First-principles data

With r2SCAN, we obtain for YF3 (P-3c1) (at 300 K) a lattice thermal conductivity of 2.0 W m⁻¹ K⁻¹, a phonon thermal conductivity of the isotopically pure crystal of 2.0 W m⁻¹ K⁻¹, a lattice thermal conductivity κ_L for 100 nm grains of 1.9 W m⁻¹ K⁻¹, a lattice contribution to the thermal diffusivity of 0.66 mm²/s, an isochoric heat capacity Cv of 3.08 MJ/(m³ K) and a heat-capacity-weighted anharmonic linewidth (% of frequency) of 6.5. With r2SCAN + SOC, we obtain for n-type conduction in cubic CsPbF3 a thermopower at 900 K for a doping level of 1e+18 cm⁻³ of -522 μV K⁻¹, a thermopower at 900 K for a doping level of 1e+19 cm⁻³ of -326 μV K⁻¹ and a thermopower at 900 K for a doping level of 1e+20 cm⁻³ of -149 μV K⁻¹. Calculations on Ag3Sn2Si3P6 (I-43m) with r2SCAN yield an average ion-clamped dielectric constant of 20.53. Calculations on tetragonal YCu2Si2 (I4/mmm, #139) with r2SCAN yield a resistivity temperature coefficient α at room temperature of 0.39 % per K, a resistivity ρ at T = 77 K of 1.2 micro-ohm cm, an electrical resistivity ρ at room temperature of a 8 nm wire oriented along the most favourable of the three axes of 26 micro-ohm cm, a current-weighted average electron MFP ⟨ℓ⟩ at room temperature of 17 nm, a Drude lifetime τ_D at room temperature of 19 fs and a Wiedemann–Franz estimate of κ_e at room temperature of 74 W m⁻¹ K⁻¹. With r2SCAN, we obtain for marcasite-type NiSe2 (Pnnm, #58) (600 K) a 50% thermal conductivity accumulation frequency at 100 nm grain size of 90 cm-1 and a 90% thermal conductivity accumulation frequency at 100 nm grain size of 144 cm-1. Calculations on tetragonal NaMnBi (P4/nmm, #129) with r2SCAN+rVV10 and HSE06 yield a band center of the strongest IR absorption of 156 cm-1, an integrated intensity of the strongest infrared absorption band of 110 km/mol, an infrared intensity sum of 320 km/mol and a frequency of the highest polar LO mode of 198 cm-1. Calculations on free holes in monoclinic Ga2Te2Se (Cc, #9) with HSE06 + SOC yield a thermopower at 900 K for a doping level of 1e+18 cm⁻³ of 619 μV K⁻¹, a thermopower at 900 K for a doping level of 1e+19 cm⁻³ of 423 μV K⁻¹, a thermopower at 900 K for a doping level of 1e+20 cm⁻³ of 240 μV K⁻¹ and a thermopower at 900 K for a doping level of 1e+21 cm⁻³ of 96 μV K⁻¹. Calculations on orthorhombic BaTb2ZnO5 (Pnma, #62) with r2SCAN yield a mean force-constant self-term for Ba of 92 N/m, a mean force-constant self-term for Tb of 249 N/m, a mean force-constant self-term for Zn of 176 N/m and a mean force-constant self-term for O of 146 N/m. With r2SCAN, we obtain for cubic TcBe22 (Fd-3m, #227) a frequency-pressure slope of the highest phonon mode of 7.5 cm-1/GPa, a Grüneisen parameter γ_i of the highest-wavenumber mode of 1.11, a lowest Grüneisen parameter among modes from 50 cm-1 upward of -0.04 and a bulk modulus (K) of 137 GPa. With r2SCAN+rVV10 and r2SCAN, we obtain for BaZnGeSe4 (Ama2) a stiffness coefficient c44 of 20.6 GPa, a stiffness coefficient c55 of 12.9 GPa and a stiffness coefficient c66 of 15.2 GPa. With r2SCAN, we obtain for trigonal SrSiTeO6 (P312, #149) a refractive index n_⊥ for polarisation normal to c of 1.816 and an index of refraction for c-polarized light of 1.677. With HSE06, we obtain for the Cu(2p3/2) photoemission peak of orthorhombic Cu2O (Cmcm, #63) a binding energy E_B (E_VBM = 0) of 929.91 eV.